{"compound": "the reaction AlH(hfac)* → AlH* + hfac* on Ru(0001)", "system": "hfac: hexafluoroacetylacetonate", "method": "RPBE//rev-vdW-DF2", "remark": "this method puts whole depositions too far uphill", "reaction energy (each species adsorbed separately) [eV]": 1.05}